crystal & symmetry & system & theory & remark & surface energy [J/m²] \\
\hline
IrNi3 & R-3m & (11-20) surface, 5.2 Å film & PET-OMat-S (machine-learned potential) & - & 2.43 \\
ordered Sc0.5Al0.5N(11-20) surface & P3m1, no. 156 & 6.7-Å-thick slab & LDA & doubtful: it includes the strain energy of another functional's geometry & 1.73 \\